Computed values

formula  symmetry  case  theory  E_vac − E_VBM [eV]
Sb2(SO3)2(SO4)  C2/c  (100) surface  DFT-r2SCAN  7.42
CaAl2As2O7  R32  (0001) surface  DFT-r2SCAN  5.32
Na2HgGeSe4  I-42m, #121  (110)-oriented surface  DFT-r2SCAN  4.71
CaPb3Se4  Cmmm, #65  (201)-oriented surface  r2SCAN+rVV10  4.60
KClO2  Cmcm, #63  (113)-oriented surface  DFT-r2SCAN  4.26
wurtzite-derived Mg2PN3  -  (100)-oriented surface  DFT-r2SCAN  3.76
KSbO2  C2/c, #15  (010)-oriented surface  DFT-r2SCAN  4.02
Mg2ZnSe2S  Cmc21, #36  (110)-oriented surface  DFT-r2SCAN  6.50